| formula | case | method | remark | result |
|---|---|---|---|---|
| bilayer of WSSe (Se-W-S from the bottom) on MoSSe (Se-Mo-S from the bottom) in AbA AbA stacking | sites lettered from the bottom, anions in capitals, strained to a common lattice | LDA | not checked against measurements | energy difference ΔE with respect to the AbA BcB stacking order 64.14 meV per unit cell; distance from the top atomic plane of the lower layer to the bottom atomic plane of the upper layer 3.717 Å; ΔV (top vacuum − bottom vacuum) -1336.2 mV |
| parallel bilayer of H-MoTe2 midway between AbA BcB and AbA CaC stacking | at -2% biaxial strain, sites lettered from the bottom, anions in capitals | rev-vdW-DF2 | not checked against measurements; sensitive to the choice of valence shells | energy difference ΔE with respect to the AbA BcB stacking order 20.10 meV per unit cell; distance from the top atomic plane of the lower layer to the bottom atomic plane of the upper layer 3.631 Å |